Computed values

r²SCAN gives oxygen vacancy in amorphous mixed In–Sn oxide, metal ratio In:Sn = 9:1 (remark: a learned potential made the glass; not checked against measurements) a standard deviation across sites of the minimum activation energy for a single vacancy jump, in the +2 charge state of 0.26 eV.

transition-state theory on RPBE with r²SCAN+rVV10's prefactor predicts that a Ge monomer on bare NiAl(110) (remark: the same calculation in r2SCAN+rVV10 missed its lab check on barriers) has a hop frequency per pathway in the easiest direction at 25 °C of 8.9e+06 s⁻¹, a hop frequency per pathway in the easiest direction at 100 °C of 1.2e+08 s⁻¹, a hop frequency per pathway in the easiest direction at 250 °C of 2.3e+09 s⁻¹ and a hop frequency per pathway in the easiest direction at 400 °C of 1.2e+10 s⁻¹.

ωB97M-V//r²SCAN+rVV10 gives the ligand transfer F* + SiCl4 → Cl* + SiFCl3, which hands Cl to a top Li atom (originally bonded to 5 F) on LiF(100) slab (A = 1.18 nm² per surface cell) (remark: r2SCAN+rVV10 missed its lab check on barriers; a higher saddle may lie on the way; a lower path may exist; the saddle covers only a later part of the step) an activation barrier relative to the adsorbed state of 0.98 eV, a transition-state energy vs. reactants at infinite separation of 0.59 eV and an E_a,overall (largest rise from any state to a later one, incl. desorption) of 0.98 eV.

HSE06 on r²SCAN geometries predicts that an In atom (neighbours O at 2.06, 2.11, 2.13, 2.25, 2.29 and 2.62 Å; nearest metal Ga at 2.92 Å; 5.06 Å from the defect) at an O vacancy holding one H (charge 0; as H on metal; the missing O was bonded to 2 Ga and 2 Zn; nearest metals Ga at 1.8 Å, Zn at 1.8 Å, Zn at 2.5 Å, Ga at 2.6 Å and Zn at 3.3 Å) in a-In–Ga–Zn–O with cation ratio In:Ga:Zn = 1:1:4 (remark: a learned potential made the glass; it may ionize in a larger cell; this form is never the stable one in HSE06) has a s contribution to the local spin moment in the PAW sphere of 0.003 electrons, a p-orbital spin population in the atom's PAW sphere of 0.001 electrons and a l = 2 spin population in the atom's PAW augmentation sphere of 0.000 electrons.

harmonic transition-state theory on rev-vdW-DF2 predicts that the reaction Cu(P(CH3)3)(Cp)* → Cu(P(CH3)3)* + (Cp)* on Cu(111) (remark: this method missed its lab check on barriers; no saddle, as the path falls straight to the products) has a log10 k_f(200 °C) in s⁻¹ of 11.6, a log10 k_f(300 °C) in s⁻¹ of 11.7, a log10 k_f(400 °C) in s⁻¹ of 11.7, a common logarithm of the rate constant of the back reaction in s⁻¹ per site, at 300 °C and unit coverages of 9.6 and a log10 of the fraction of gas-phase collisions with the surface that lead to reaction at 300 °C of 0.0.

HSE06-D3(BJ)//r²SCAN+rVV10 gives the reaction Y(acac)* + F* + Sn(acac)2(g) → Y(acac)2* + SnF(acac)(g) at the added Y atom (originally bonded to 6 F) on YF3(010) with a single YF3 unit added (A = 1.66 nm² per surface cell) (remark: not checked against measurements) a reaction energy of the ligand's uptake of -0.17 eV.

r²SCAN+rVV10 predicts that the reaction Zn-O-H* + Sn(NMe2)4 → Zn-O-Sn(NMe2)3* + HNMe2 (next cycle's ligand exchange; following O-H* + ZnMe2 → O-ZnMe* + CH4 and then O-ZnMe* + H2O → O-Zn(OH)* + CH4; the grafted Zn is bonded to one O and one OH of the surface) on α-cristobalite SiO2(101) surface with 4.9 single silanol groups/nm² (lateral cell size 1.63 nm²) has a vacuum-referenced highest occupied level of the unreacted slab of -7.45 eV, a vacuum-aligned lowest empty level of the slab before the surface reaction of -1.85 eV and a change in outward dipole moment per cell from the initial surface to the transition state of 0.59 e Å.

r²SCAN gives V_As near the Al0.25Ga0.75As/GaAs(001) interface, with the Al0.25Ga0.75As pseudomorphic (z = 7.8 Å into Al0.25Ga0.75As, with z = 0 at interface 2, site surrounded by 1 Al and 3 Ga nearest neighbours) (remark: one site in one model; a metastable level in HSE06; not converged with the cell's size; the same calculation in HSE06 missed its lab check) a -1/-2 CTL relative to the GaAs VBM of 0.85 eV and a -2/-3 CTL relative to the GaAs VBM of 0.83 eV.

LAK on r²SCAN geometries predicts that an O atom (bonded to 1 In, 1 Ga and 2 Zn; 3.36 Å from the defect) at an O vacancy holding one H (charge +1; as H on metal; the missing O was bonded to 2 In and 1 Zn; nearest metals In at 2.1 Å, Zn at 2.5 Å, Zn at 2.6 Å, In at 2.7 Å and Zn at 3.2 Å) in a-In–Ga–Zn–O with cation ratio In:Ga:Zn = 2:1:2 (remark: such values missed their lab check; a learned potential made the glass) has an electric quadrupole coupling constant C_Q of the O-17 nucleus of 1.85 MHz.

HISS gives the B-Si pair (B_Si–Si_i) in Si (total spin moment of 1 μB in the 0 charge state and 0 μB in the -1 charge state) (remark: one charge is never the lowest (negative U); such values missed their lab check) a full width at half maximum of the emission band at 0 K for hole capture at charge -1 of 0.16 eV.

r²SCAN gives an O atom (bonded to 4 In; 3.97 Å from the defect) at an O vacancy with one H 3.4 Å away (charge -1; as H on metal; the missing O was bonded to 1 In, 1 Ga and 2 Zn; the metals nearest to the vacant site are In at 1.4 Å, In at 2.1 Å, In at 2.1 Å, Zn at 3.0 Å and Ga at 3.4 Å) in a-In–Ga–Zn–O with cation ratio In:Ga:Zn = 4:2:3 (remark: not checked against measurements; a learned potential made the glass; metals trap two of the electrons, and in HSE06 such forms are almost never as stable as charge +1; without the cell's charged background, about 0.2 eV higher per unit of positive charge; with the core hole its sign may differ) an initial-state oxygen 1s core-electron binding energy minus its mean value in the film without defects of -0.16 eV and an initial-state O 1s core-level binding energy shift relative to the same atom in the defect-free structure of -0.15 eV.

LDA on r²SCAN+rVV10 geometries gives a freestanding (001)-oriented monoclinic HfO2 (P21/c) thin film with a thickness of 6 cation layers (p(2×1), clean surfaces, 1 substitutional Ca at Hf sites with 1 O vacancy per 53 Å² cell, dopants in the middle of the film) (remark: not checked against measurements) an incorporation energy per Ca dopant from rocksalt CaO, with monoclinic HfO2 as by-product of 1.682 eV per Ca and an absolute change in vacuum-level offset upon doping of 0.26 eV.

r²SCAN+rVV10//rev-vdW-DF2 predicts that the reaction Ti(N(CH3)2)4* → Ti(CH3NCH2)(N(CH3)2)3* + H* on Si-terminated C54-TiSi2(111) precovered with 7.7 CH3 per nm² (lateral cell area: 1.82 nm²) (remark: the same calculation in rev-vdW-DF2 missed its lab check on clean surfaces' barriers; the surface itself rearranges) has an E_a from the adsorbed reactant of 1.87 eV and an E_TS − E(gas-phase reactant) of 1.24 eV.

HSE predicts that interstitial Mo in Al2SbAs (P-4m2) (an ordered alloy, with the pure elements as reservoirs) (remark: a lower state may be missing; a hybrid suits this metal reservoir poorly; not checked against measurements) has a formation energy ΔE_f with the Fermi level at the center of the bandgap of 2.28 eV, a ground-state defect charge for E_F − E_V = E_g/2 of 1 e, a charge-state +2 formation energy (E_F at the VB maximum) of 1.45 eV, a charge-state +1 formation energy (E_F at the VB maximum) of 1.61 eV and a charge-state 0 formation energy (E_F at the VB maximum) of 2.44 eV.

GGA-PBEsol predicts that the band of the antisymmetric Si-C stretch of CH3 bonded to Si (mixed with the Al-O stretch of OH bonded to two Al; rock of CH3 bonded to Si; 2 modes per cell) at the reacting site after the step O-H* + SiMe3(NMe2) → O-SiMe3* + HNMe2 on α-Al2O3(0001) (hydroxylated, bridging OH: 15.3 nm⁻²) (A_cell = 1.4 nm²) (remark: such values missed their lab check in r2SCAN+rVV10; the product may have lower forms) has a harmonic freq. (intensity-weighted avg.) of 645 1/cm.

HSE predicts that the Ga-C pair (Ga_Si–C_i) in 4H-CSi (4H polytype, charge 0, spin 1/2, on the quasi-cubic site of Si, about Cs symmetry, nucleus: C with 1 C at 1.28 Å, 2 Si at 1.80 to 1.97 Å and 1 Ga at 2.20 Å, part of the defect and with the most spin, mean of 2 alike) has an isotropic ¹³C hyperfine coupling constant of 90.1 MHz, an anisotropic ¹³C HFC A_aniso (A∥ = A_iso + 2A_aniso) of 28.9 MHz, a net spin within the atom's Voronoi cell of 0.291 electrons, an atomic s spin population ρ_s (PAW sphere) of 0.017 electrons and a p-orbital spin population in the atom's PAW sphere of 0.143 electrons.

r²SCAN gives Ta segregated at the Σ5 (310)[001] symmetric tilt grain boundary in bcc W (A = 0.79 nm² per solute) (remark: this method missed its lab check) a min E_seg vs. substitutional solute in bulk W (E_seg < 0: segregation favored) of -0.12 eV.

r²SCAN gives one extra Al atom in tantalum nitride Ta2N (P-31m, #162) (kick-out configuration on an N site) a Bader charge on Al of 0.72 e, an Al site moment, m(Al) of 0 μB, an Ω_rel of 18.3 Å³, a closest Al-Ta contact of 2.37 Å and a closest Al-N contact of 2.72 Å.

r²SCAN + T-matrix and Boltzmann transport predicts that Ni on Al's site in wurtzite AlN (P63mc) (charge -2, 1 unpaired electron, no free-carrier scattering, averaged over directions) (remark: this method missed its lab check on dopants that give free carriers; the defect's scattering is probably a little low; leaves out scattering by the defect's spin or reorientation) has a critical defect density n_c for a 10% loss of lattice thermal conductivity (LTC) at 300 K of 3e+18 cm⁻³ and a critical defect density n_c for a 50% loss of lattice thermal conductivity (LTC) at 300 K of 5e+19 cm⁻³.

optB88-vdW on rev-vdW-DF2 geometries predicts that an ordered monolayer of C6H6O (R-OH → RO* + H*, R = phenyl, H* on a surface anion) on bare monoclinic WO3(001) substrate (remark: not checked against measurements; a small difference, which magnifies errors; at one density or more, protons moved, so the layer isn't quite the equation's product) has an energy change per molecule added on taking the packing density from 1.84 to 3.69 per nm² (negative if energy is released) of -1.7 eV.

ωB97M-V/SMD//B3LYP-D4 with no outer waters gives the aqueous conversion of [Ti(C2O4)(H2O)4]⁺ (octahedral, doublet, ligand bound by 2 carboxyl O) to [Ti(C2O4)(H2O)5]⁺ (pentagonal bipyramidal, doublet, ligand bound by 2 carboxyl O) (balanced by liquid water; ligand, in any protonation state: oxalate) (remark: not checked against measurements) a standard Gibbs energy change at 25 °C of 10.6 kJ/mol.

r²SCAN predicts that the (111) face of intermetallic CuZn (Pm-3m, #221) (relaxed 1×1 slab with Zn and Cu terminations, thickness 16.9 Å, interlayer spacing at the cut 0.84 Å, Zn-terminated side, Cu at a depth of 0.70 Å from the outermost atom) (remark: may depend on the slab's thickness) has an out-of-plane displacement Δz from the bulk site (positive outward) of -0.05 Å, an in-plane shift Δr_∥ from the bulk lattice site of 0.00 Å, a q_Bader of -0.32 e and a closest Cu-Zn contact of 2.459 Å.

r²SCAN+rVV10//rev-vdW-DF2 gives the reaction Ru(tmm)(CO)3* → Ru(tmm)(CO)2* + CO* on Ru(10-15) precovered with 8.9 O per nm² (1.69 nm² cell, tmm: trimethylenemethane) (remark: the same calculation in rev-vdW-DF2 missed its lab check on clean surfaces' barriers; the layer rearranges into a higher form than its reference, and a lower one may exist; an adsorbed state may be short-lived; the layer has a lower arrangement that the search missed; the barrier may be far too high, as the path may not begin at the reactant's lowest pose; the search may have missed a lower arrangement of the layer) an E_a from the adsorbed reactant of 0.54 eV.

HSE06 on r²SCAN geometries predicts that a Zn atom (bonded to 4 O at 1.91 to 2.01 Å) in amorphous In-Zn-O with In:Zn = 1:1 (defect-free, melt-quenched sample 5) (remark: such values missed their lab check; a learned potential made the glass; the sign means little, as η is near 1) has a nuclear quadrupole coupling constant C_Q of ⁶⁷Zn of -14.2 MHz.

PBEsol + harmonic transition-state theory on rescaled r²SCAN geometries and vibrations predicts that F hopping between interstitial positions in tungsten carbide WC (P-6m2, #187) (via kick-out of C by F, along the fastest diffusion direction, [001]) (remark: not checked against measurements; a lower path may have been missed; most of the impurity would be trapped at vacancies, so a measured diffusivity would be lower) has a common logarithm of the diffusion constant in m² s⁻¹ at 100 °C of -50.4, a common logarithm of the diffusion constant in m² s⁻¹ at 400 °C of -30.3, a common logarithm of the diffusion constant in m² s⁻¹ at 800 °C of -21.0, an apparent activation energy of the diffusion coefficient at 400 °C of 3.33 eV and a common logarithm of the diffusion frequency factor D₀ in m²/s at 400 °C of -5.4.

DD-PBE0 on HSE06 geometries gives Na on Mg's site next to interstitial H in MgO (Fm-3m) (charge -1, spin 1/2, about C3v symmetry, nucleus: Na with 1 H at 1.84 Å and 6 O at 2.18 to 2.30 Å, part of the defect, 1.84 Å from the atom with the most spin) (remark: this charge is never the stable one) a C_Q(²³Na) of -0.74 MHz and a net spin within the atom's Voronoi cell of 0.001 electrons.

ωB97M-V//ωB97X-D3(BJ) predicts that the gas-phase ligand-exchange reaction SiBr4 + In(CH3)3 → SiBr3CH3 + In(CH3)2Br (remark: not checked against measurements) has a ΔH_r(T = 298 K) of -116.8 kJ/mol, a reaction Gibbs energy Δ_rG at 100 °C and 1 bar of -117.9 kJ/mol, a reaction Gibbs energy Δ_rG at 200 °C and 1 bar of -118.7 kJ/mol, a reaction Gibbs energy Δ_rG at 300 °C and 1 bar of -119.5 kJ/mol and a reaction Gibbs energy Δ_rG at 400 °C and 1 bar of -120.4 kJ/mol.

HSE gives the F-S pair (F_N–S_N) in gallium nitride GaN (total spin moment of 1 μB in the +2 charge state and 0 μB in the +1 charge state) (remark: one charge is never the lowest (negative U); the pair isn't bound at some charges) a ΔQ in the one-dimensional configuration coordinate diagram (+2/+1) of 3.58 amu^½ Å and a largest shift in atomic position between the relaxed +2 and +1 charge states of 0.46 Å.

harmonic transition-state theory on rev-vdW-DF2 gives the MoSi2(10-11) surface reaction SiHBr2* → SiBr2* + H* (hexagonal crystal structure, Si-terminated slab) (remark: this method missed its lab check on barriers; the surface itself rearranges; a bond is so stretched that an adsorbate may be little more than its pieces; no saddle, as the path falls straight to the products) a log10 k_f(200 °C) in s⁻¹ of 11.3, a log10 k_f(300 °C) in s⁻¹ of 11.5 and a log10 k_f(400 °C) in s⁻¹ of 11.6.

PBEsol + non-self-consistent spin-orbit coupling on rescaled r²SCAN geometries gives a freestanding 1.13 nm thick membrane with (112) surface orientation, made of niobium arsenide NbAs (I41md, #109) (asymmetric slab of 10 atomic layers, ordered F adlayer of 3.2 atoms/nm² on the Nb-terminated top surface, T = 300 K, transport along [11-1]) (remark: not checked against measurements; functionals differ widely on its moments) a width-normalized ballistic conductance of 2.96 G₀/nm, a G_ballistic/A of 0.204 ×10¹⁵ S/m², a (G_bal/A)/(G_bal/A)_bulk of 7.13 and a conductivity relative to bulk at the same constant relaxation time of 4.42.

r²SCAN predicts that the Σ3 (111)[1-10] STGB in fcc Au (pulled perpendicular to the grain boundary at fixed cross-section and 0 K, 12-site bicrystal cell, 2.9 Å across at minimum, grains 14 Å thick, energy cutoff of 450 eV) (remark: not checked against measurements) has a last normal stress before it first gives way of 10.6 GPa.

r²SCAN ΔSCF predicts that a Ga atom (neighbours O at 1.81, 1.84, 1.84 and 1.89 Å; nearest metal Zn at 2.87 Å; 3.58 Å from the defect) at interstitial H (charge +1; as a hydroxyl; nearest metals Zn at 2.4 Å, Ga at 2.4 Å, Ga at 2.6 Å, Zn at 2.6 Å and Ga at 2.8 Å) in amorphous Ga-Zn-O with Ga:Zn = 2:1 (remark: not checked against measurements; a learned potential made the glass; includes a lasting rearrangement of the glass; without the cell's charged background, about 0.2 eV higher per unit of positive charge) has a Ga 2p core-level shift (CLS) from the mean Ga binding energy in the pristine film of 0.11 eV.